First-principles data

RS-DDH gives C$_{7}$H$_{11}$NO$_{5}$ (space group P$\bar{1}$, no. 2) (+2% uniaxial deformation along [010], cell otherwise fixed) a calculated smallest direct gap of 5.636 eV.
PBEsol gives Cs3K2AgSb2 (space group R-3m) (-2.4% biaxial strain in the (10-10) plane) (remark: doubtful) a hole mass (harmonic mean over directions) of 1.009 m_e.